Crystal, System, Method, Remark, Result
"the aqueous conversion of [CoCl(OH)(H2O)4]⁺ (octahedral, singlet) to [CoCl(OH)(H2O)4]⁺ (octahedral, quintet)", -, r2SCAN-D4/SMD//B3LYP-D4 with no outer waters, "not checked against measurements; a closed shell was kept, though an open one is lower; a species may have a lower form", "standard Gibbs energy change (ΔG°, 25 °C) -0.9 kJ mol⁻¹"
PH3 on the GaN(0001) surface with 3/4 ML NH2 and 1/4 ML NH3 on the top Ga atoms, "coverage 0.95 per nm², intact", r2SCAN+rVV10, the slab has an unscreened polarization field, shortest nonbonded P···N distance between adsorbate P and surface N 3.29 Å; maximum adsorption-induced P–H bond length change 0.003 Å
"disordered RuO2 layer on Ru(0001), with 3.8 OH per nm² (a model of ruthenium's native oxide)", "HfCl4 adsorbed on a full inhibitor layer of aniline (bound by aniline + OH* → C6H6N* + H2O; 3.8 per nm²), less one molecule per cell,, 1.57 nm² cell", rev-vdW-DF2//r2SCAN+rVV10, not checked against measurements; its electronic state is in doubt; one patch of a glass that a learned potential made, "adsorption energy for molecular (undissociated) adsorption, negative if favorable -1.19 eV"
gaseous ZnC9H21NO in the saturated vapor over solid Zn2(C7H16NO)2(Et)2 (C7H16NO has SMILES CN(C)CCC(C)(C)[O-]), "molecular crystal, space group P21/c, 2 formula units per primitive cell", rev-vdW-DF2, "this method missed its lab check on differences between like compounds; melting and decomposition are ignored; this method overstates metal-organics' vapor pressures, on average over tenfold; this functional's sublimation energies depend on the pseudopotentials", mole fraction at the temperature giving a vapor pressure of 1 Torr 0.0024
"clean Si(001)-2×1, strained by +1.5% in its plane", "reaction N (adatom) + Si (top layer) → N (top layer) + Si (adatom) (incorporation of an adatom), 2.44 nm² cell", r2SCAN+rVV10, a bare dimer is flat rather than buckled in some state; on this stretched face a flat dimer may be lower, mean N–host bond length (N as an adatom) 1.65 Å; mean N-host bond distance (N in the surface layer) 1.82 Å
an isolated pair of neutral Cr and Rb atoms, "lowest electronic state found, relative to the separate atoms", scalar-relativistic ωB97M-V, not checked against measurements, E_int at R = 0.6 Å 853.0 eV; E_int at R = 0.7 Å 512.2 eV; E_int at R = 0.8 Å 312.4 eV; E_int at R = 0.9 Å 193.1 eV; E_int at R = 1 Å 124.1 eV; E_int at R = 1.1 Å 80.63 eV
bare RuAl(110) surface, "C atom (bonded to H, O and 2 C) of intact adsorbed AlMe2(OiPr), coverage 1.00 per nm²", r2SCAN on r2SCAN+rVV10 geometries, "at best metastable, as a reacted form is lower", "ground-state partial charge on C from Bader analysis 0.52 e; Q_Bader of C (final state, incl. core-hole charge) -0.56 e; screening electrons gained by the adsorbate with the core hole (Bader count, which overstates charge transfer) 0.50"
"NMe3 adsorbed on fluorinated monoclinic HfO2(-111), with 18.3 F per nm²", "coverage 0.76 per nm², intact", HSE06-D3//r2SCAN+rVV10, "not checked against measurements; the surface is metastable, as it has a lower form; a bond of the surface opens", "adsorption energy, negative when adsorption is favourable -1.15 eV"